[DFT (PBEsol)] ScAsS₂ (P1): conduction-band effective mass = 0.87 m_e
[DFT (r2SCAN)] Li₃TaS₃Te (R3m): mass per unit volume = 2.985 g/cm^3, nearest-neighbor distance averaged over all atoms = 2.389 Å, a-axis lattice constant = 9.034 Å, cell length c = 10.05 Å, Ta-site bond length averaged over the 3 nearest neighbours = 2.270 Å
[hybrid DFT (HSE06)] dititanium carbide (P3̄m1): cell volume per atom = 13.1 Å³ per atom
[optB86b-vdW] Mg₂PtO₄ (Pbam): enthalpy of formation = -2.00 eV/atom
[DFT (PBEsol)] A15 vanadium-gallium, keeping the V₃Al lattice (remark: without LO-TO splitting): highest Γ-point phonon frequency = 256 cm-1
[HSEsol] KNaLiSb (R3m): calculated E_g (direct) = 0.710 eV
[hybrid DFT (HSE06)] ordered Ga₀.₆In₀.₄Bi (I4̄m2), under biaxial strain of +2.4% in the (100) plane, other dimensions fixed: DOS near E_F (about ±0.2 eV) = 0.058 states/eV per atom, strain energy = 11.01 meV atom⁻¹, half-trace of the in-plane stress tensor (compression negative) = 2.006 GPa
[DFT (PBEsol)] AgAl7 (P-1): B_0 = 87 GPa
[DFT (r2SCAN)] TaHfSi₂P₂ (P4mm): DOS near E_F (about ±0.2 eV) = 0.201 states/eV per atom, isotropically averaged Drude plasma energy = 4.021 eV, free-carrier plasma energy in the ab plane = 4.685 eV, free-carrier plasma energy in the c direction = 2.145 eV, directionally averaged resistivity–mean free path product = 22.46 10⁻¹⁶ Ω m², basal-plane resistivity scaling figure of merit (ρ_0λ) = 17.19 10⁻¹⁶ Ω m²
[EAM (force field)] ZrNi₂Cu (I4̄m2) (remark: without LO-TO splitting): highest Γ-point phonon frequency = 299 cm-1
[DFT (r2SCAN)] ordered Mg₀.₂₅Zn₀.₇₅Se (Amm2): mean electronic dielectric constant ε_∞ = 5.498, polarization-averaged long-wavelength refractive index = 2.345
[DFT (r2SCAN)] YAgIn₅ (P4/mmm): enthalpy of formation = -0.29 eV/atom
[DFT (r2SCAN)] TaAgPtZn (I4̄m2), keeping the TaRhPtZn lattice: calculated band gap E_g = 0.00 eV
[DFT (r2SCAN)] CaCuZn (Imma): DOS near E_F (about ±0.2 eV) = 0.556 states/eV per atom, isotropically averaged Drude plasma energy = 5.960 eV, directionally averaged resistivity–mean free path product = 9.951 10⁻¹⁶ Ω m²
[DFT (PBEsol)] AuGeAs2 (C2/m), at 10 GPa: DOS near E_F (about ±0.2 eV) = 0.333 states/eV per atom, Fermi velocity averaged over the Fermi surface = 9.427 10⁵ m/s
[PBEsol+DMFT] rutile CrO2 (P42/mnm) (remark: not the ground state): largest screened d-shell local moment in the paramagnetic phase = 1.924 μ_B, largest equal-time local magnetic moment of any d shell = 2.362 μ_B